compound  symmetry  system  method  result  experiment
Nb2TaSr3O9  P-3m1  -  MACE-MPA-0 (machine-learned potential)  shear modulus (Hill average) 75.31 GPa; Young's modulus (Hill average) 197.5 GPa; highest zone-centre vibration of the computed cell 677.5 cm⁻¹; energy of mixing from SrTaO3 and SrNbO3 in the Pm-3m structure -7.705 meV/atom; Poisson's ratio (Hill average) 0.311; longitudinal speed of sound in a polycrystal 6.585 km/s  -
divanadium hydride (V2H)  I4_1/amd  N_{H} center, 25% N doping  r²SCAN  lattice constant a 5.901 Å; lattice constant c 6.742 Å; mean distance from the doped site to its 2 nearest neighbours 1.904 Å; change in volume per atom 2.774 %  -
lead sulfide (PbS)  P6_3mc  (10-10) surface plane, 14.2 Å thick  LDA  electron affinity 4.63 eV  PbS (Fm-3m): electron affinity 4.6 eV (300 K)
LaGd3O6  Pm  neutral O vacancy (site 4 of 6), 30-atom cell  PBE  net spin moment of the cell 63 μB; largest spin moment on one atom 6.776 μB  -
Al3Ag  C2/m  -  PBEsol  shortest distance between two atoms 2.737 Å  -
AuPd  P4/nmm  -  PET-OMAD-S (machine-learned potential)  formation energy -0.05 eV/atom  -
Hg2CdZnS4  P-42m  -  MACE-MPA-0 (machine-learned potential)  bulk modulus 53 GPa  -
CrLiSSe  R3m  (11-20) surface plane, 7.2 Å thick  vdW-DF-cx  largest spin moment on one atom 3.038 μB  -
Cs2FI  P4/mbm  (100) surface plane, 13.1 Å thick  HSE06  computed band gap 3.27 eV  -
Ir2RuWO8  Cmmm  neutral C_{i} center, 24-atom host supercell  LAK  density of states within about 0.4 eV of the Fermi level 0.263 states/eV per atom  -
ZrSi2-type hafnium digermanide  -  (001) surface plane, 7.5 Å thick  r²SCAN  computed band gap 0.00 eV  bulk HfGe2 (Cmcm): band gap 0 eV (a metal, no gap)
Mn2SeTe  P4mm  -  rev-vdW-DF2  volume 20.1 Å³/atom  -